Simulation summary

Within rev-vdW-DF2, CGe₂Pb₂Si (space group P3m1, No. 156) (remark: doubtful: it includes the strain energy of another functional's geometry) is found to have an energy of mixing from Pb2SiGe3 and Pb2SiC3 in the P3m1 structure of 68.19 meV/atom. Within LDA, C₂GePb₂Si (space group P3m1, No. 156) (remark: doubtful: the cell and its end members may not have kept one structure) is found to have an energy of mixing from Pb2SiGe3 and Pb2SiC3 in the P3m1 structure of -34.70 meV/atom.